Computed values

TASK run on Na2CdSnSe4 [I-4, tetragonal] finished: electron effective mass = 0.54 mₑ
r²SCAN run on La3LuSe4F4 [Imm2, orthorhombic] (remark: doubtful) finished: electron effective mass = 3.29 mₑ
r2SCAN+D3(BJ) run on NaAlP2Se6 [C2, monoclinic] finished: electron effective mass = 0.34 mₑ
r²SCAN run on Pb5SSe2Te2 [R3m, rhombohedral] (remark: doubtful) finished: electron effective mass = 0.15 mₑ
LDA run on PbCd4Te4Se [Imm2, orthorhombic] finished: electron effective mass = 0.32 mₑ
SCAN run on LiNbOsPb [F-43m, cubic] finished: electron effective mass = 0.44 mₑ
LDA run on In4SnO8 [C2/m] finished: electron effective mass = 0.19 mₑ
LDA run on Ba2AuP [Fm-3m, cubic] finished: electron effective mass = 0.11 mₑ